Simulation summary

| compound | system | method | remark | principal ¹³⁹La hyperfine value (smallest in size) [MHz] | principal ¹³⁹La hyperfine value (middle in size) [MHz] | principal ¹³⁹La hyperfine value (largest in size) [MHz] |
|---|---|---|---|---|---|---|
| A-type lanthanum(III) oxide | silicon–hydrogen defect pair (Si_La–Hᵢ), charge +1, spin 1/2, about C1 symmetry, nucleus: La with 7 O at 2.34 to 2.75 Å, 6.74 Å from the atom with the most spin | HSE06 hybrid DFT | hardly checked against measurements for such a metal; this charge is never the stable one; probably depends on the cell's size; the orbital term is left out, and may be large; the isotropic part lacks core polarization | 23.8 | 24.7 | 25.1 |